DFT results

compound	symmetry	system	theory	E − E_VBM of occupied surface states [eV]	half the trace of the surface stress tensor (tensile positive) [N/m]
Mg2GeO4	Pnma	(100) surface, ending in Mg over 2 O	DFT (r2SCAN)	0.10	-1.9
C16H12N2O5Pb	C2/c	(010) surface, ending in 2 O over 2 H	r2SCAN+rVV10	0.20	0.3